Simulation summary

DFT (r2SCAN) gives CsKNaH2F (I4mm) (remark: doubtful: the cell and its end members may not have kept one structure) an enthalpy of mixing ΔH_mix from the Immm end members CsNa2H2F and CsK2H2F of 15.14 meV/atom.